- Ru8Sc10Ba3 in P4/mmm: DFT-r2SCAN calculated band gap 0.00 eV
- SiTeS in P21/c: an optimally tuned hybrid with spin-orbit coupling calculated band gap 3.20 eV